First-principles data

zinc cobalt sulfide ZnCoS2 in No. 115, same cell size and shape as ZnCoSe2 by rVV10 => average nearest-neighbor distance 2.388 Å, S-site bond length averaged over the 4 nearest neighbours 2.388 Å
intermetallic Pt4Cu3 in No. 139, same cell size and shape as Au4Cu3 by PBEsol => average nearest-neighbor distance 2.618 Å, mean distance between the Pt site and its first-shell neighbors 2.813 Å
SrIn2O4 in Ama2, +1.5% biaxial strain in the (001) plane, other dimensions held by r2SCAN => average nearest-neighbor distance 2.106 Å, minimum distance from In to its nearest neighbors 2.037 Å, d_max from In to its first coordination shell 2.078 Å
CrRu2Pt6 in C2/m, on the lattice of CrRu2Rh6 by r2SCAN => average nearest-neighbor distance 2.586 Å, Pt-site bond length averaged over the 12 nearest neighbours 2.683 Å
V9Cr4 in R-3m, on the lattice of V9W4 by PBEsol => average nearest-neighbor distance 2.483 Å, mean distance between the Cr site and its first-shell neighbors 2.880 Å
intermetallic Ca2Ir2Al7Cd in No. 10, same cell size and shape as Ba2Ir2Al7Cd by r2SCAN => average nearest-neighbor distance 2.685 Å, Ca-site bond length averaged over the 13 nearest neighbours 3.553 Å
intermetallic La2Cu2AlGa5 in No. 38, +2.4% uniaxial deformation along [001], cell otherwise fixed by r2SCAN => average nearest-neighbor distance 2.614 Å, minimum distance from Al to its nearest neighbors 2.461 Å, d_max from Al to its first coordination shell 2.686 Å
Ti3Ru4Ge4 in Immm, on the lattice of Hf3Ru4Ge4 by r2SCAN => average nearest-neighbor distance 2.535 Å, mean distance between the Ti site and its first-shell neighbors 2.898 Å
AgGaS2 (silver gallium disulfide) in No. 122, same cell size and shape as AgGaSe2 by r2SCAN => average nearest-neighbor distance 2.457 Å, S-site bond length averaged over the 4 nearest neighbours 2.542 Å
CoNiSi2 in Pmn21, +5.4% shear strain between [010] and [001] by r2SCAN => average nearest-neighbor distance 2.247 Å, minimum distance from Co to its nearest neighbors 2.195 Å, d_max from Co to its first coordination shell 2.401 Å
intermetallic TaTi in No. 129, (100) biaxial strain, ε∥ = +3%, ε⊥ = 0 by r2SCAN => average nearest-neighbor distance 2.864 Å, minimum distance from Ta to its nearest neighbors 2.844 Å, d_max from Ta to its first coordination shell 3.459 Å
Mn2FeCoNi2 in P3m1, +4.5% shear strain between [11-20] and [1-100] by r2SCAN => average nearest-neighbor distance 2.412 Å, minimum distance from Co to its nearest neighbors 2.374 Å, d_max from Co to its first coordination shell 2.955 Å